Zr$_2$Co$_3$Sn$_2$ [R3m, no. 160] | r2SCAN | formation energy: -0.41 eV/atom
LiMg$_2$Pd$_2$ [I4/mmm, no. 139] | r2SCAN | formation energy: -0.48 eV/atom
BSe [R-3m] | r2SCAN+D4 | formation energy: -0.23 eV/atom
K2CdO2 [Pbcn] | r2SCAN+rVV10 | formation energy: -1.33 eV/atom
BaNiSnSe2S2 [P4/nbm] | r2SCAN | formation energy: -1.00 eV/atom
Zr$_7$C$_3$Se$_6$ [C2/m, no. 12] | r2SCAN | formation energy: -1.38 eV/atom
Cs2Li6HfTe6 [R-3] | r2SCAN+rVV10 | formation energy: -1.09 eV/atom
HfVO$_3$ [R$\bar{3}$, no. 148] | r2SCAN | formation energy: -3.10 eV/atom
CsVO$_2$(SO$_4$) [Pbcm, no. 57] | r2SCAN | formation energy: -2.10 eV/atom
RbCu$_9$MgMnSb$_4$S$_{13}$ [C2, no. 5] | HSE06 | formation energy: -0.49 eV/atom
Hf$_3$Ta$_2$N$_6$ [P$\bar{3}$m1, no. 164] | r2SCAN | formation energy: -1.49 eV/atom
La$_3$V$_2$N$_6$ [I4/mmm, no. 139] | r2SCAN | formation energy: -1.54 eV/atom